First-principles data

Au3Hf (space group Pmmn), a < b setting | r2SCAN (remark: not checked against measurements) | electron-phonon mass enhancement parameter λ: 0.387 | λ_tr (∥ a): 0.390 | transport electron-phonon coupling constant λ_tr along b: 0.433 | transport electron-phonon coupling constant λ_tr along c: 0.414 | ω_log: 9.09 meV
reaction AlH2(N(CH3)3)* → AlH2* + N(CH3)3* on Al/Cu-terminated η2-CuAl(001) (axes b < c < a) | harmonic transition-state theory on r²SCAN+rVV10//rev-vdW-DF2 (remark: the same calculation in rev-vdW-DF2 missed its lab check on barriers) | log10(k_f/s⁻¹) at 200 °C: 4.2 | log10(k_f/s⁻¹) at 300 °C: 5.9 | log10(k_f/s⁻¹) at 400 °C: 7.1 | log10 of the reverse rate constant in s⁻¹ at 300 °C, per site at unit coverages: 5.5
ZrCp(NMe2)3 adsorbed on bare Si0.5Ge0.5(100), with buckled dimers (p(2×2)), coverage 0.82 per nm², intact | rev-vdW-DF2//r²SCAN+rVV10 (remark: the same calculation in r2SCAN+rVV10 missed its lab check; partly dissociated, with a bond stretched by over 18%; one random arrangement of the alloy) | E_slab+ads − E_slab − E_ads,free: -2.69 eV
periclase (MgO), Li atom occupying a Mg lattice site, charge +1, spin 1, about Cs symmetry, nucleus: O with 6 Mg at 2.08 to 2.14 Å, 2.96 Å from the atom with the most spin, mean of 2 alike | DD-PBE0 on HSE06 geometries (remark: HSE06, which gave the structure, may spread the hole too far) | ¹⁷O Fermi contact term: -1.06 MHz | axial component of the ¹⁷O hyperfine tensor, (A∥ − A_iso)/2: -2.49 MHz | ¹⁷O C_Q: -0.80 MHz | N↑ − N↓ in the atom's Voronoi cell: 0.026 electrons
vacant O site near the boundary between Al2O3 and In0.5Ga0.5As(110), 0.8 Å into the amorphous Al2O3 from interface 2, the lower (110) face of In0.5Ga0.5As against Al2O3, at a site bonded to 2 Al + 1 Ga, Fermi level at the VBM of In0.5Ga0.5As, against O2 molecules | r2SCAN (remark: one site in one model; includes a wider rearrangement of the stack; not checked against measurements) | formation energy of the 0 charge state: 6.02 eV | formation energy of the -1 charge state: 6.46 eV
zinc-blende InP (space group F-43m), P vacancy next to a Mg atom occupying an In lattice site, charge +1, spin 1/2, about C3v symmetry, nucleus: P with 4 In at 2.55 to 2.56 Å, 6.29 Å from the atom with the most spin, mean of 3 alike | DD-PBE0 on HSE06 geometries (remark: this charge is never the stable one; the isotropic part lacks core polarization) | ³¹P isotropic hyperfine interaction a_iso: 11.1 MHz | axial hyperfine parameter b of phosphorus-31 (with A∥ = a + 2b): 3.01 MHz
3C-SiC(001)-2×1 with the rest of the surface covered by H, reaction AlCl3(g) → AlCl2* + Cl* (dissociative adsorption) at the two atoms of one dimer (bare Si and bare Si), cell cross-section 1.52 nm² parallel to the surface | r²SCAN+rVV10 (remark: the saddle covers only a later part of the step) | zero-point vibrational correction to E_a, from the start of the path: 0.00 eV | ΔE_ZPE of the TS with respect to the separated reactants: 0.05 eV
gaseous AsH2(NiPr2), name: (diisopropylamino)arsine | PBE0-D3(BJ)//ωB97X-D3(BJ) (remark: not checked against measurements; the ion is at best metastable) | adiabatic ionization energy: 7.16 eV | EA_ad: -0.52 eV | VDE of the anion: 1.06 eV
Ce-alloyed polar Pca2₁ ZrO2 with Ce on 12.5% of cation sites, 0% biaxially strained (111) film, disorder represented by a single Zr28Ce4O64 SQS, concerted polarization flip via Pbcm as the oxygens pass between cations from one side of their plane to the other | HSE06 on r²SCAN+rVV10 geometries | calculated electronic band gap (at the transition state): 3.84 eV
AlInP2 (space group P-4m2), Ag interstitial, chemical potentials referenced to the elemental phases | rev-vdW-DF2 with HSE06 band edges (remark: a lower state may be missing; not checked against measurements) | energy of defect formation with the Fermi level at the gap centre: 1.75 eV | stable charge state q at midgap E_F: 1 e
aqueous-phase [B(H3SiO4)2(OH)], trigonal planar, singlet, ligand bound by 2 O, protonated at O ×6; ligand, in any protonation state: silicate | ωB97M-V/SMD//B3LYP-D4 with no outer waters | Wiberg index of the boron–oxygen bond to the ligand: 0.95 | B–OH Wiberg bond index: 1.03
O-deficient site (V_O) with 2 H added, close to the a-ZrO2/a-SiO2 interface, 1.2 Å deep in a-ZrO2, measured from interface 1 | HSE06 (remark: one site in one model; the defect moves or rebonds away from this site; a lower structure may be missing; the passivant doesn't stay bonded at the defect; a nearby site is lower; a lower state of another sort isn't counted; not checked against measurements) | binding energy (positive if bound) relative to 2 separate atoms of interstitial H 4.6 Å into the amorphous ZrO2, Fermi level at the VBM of amorphous ZrO2: -1.85 eV | energy gained by binding 2 separate interstitial H atoms from 4.6 Å into a-ZrO2 (positive if bound), E_F at the middle of the a-ZrO2 band gap: -1.85 eV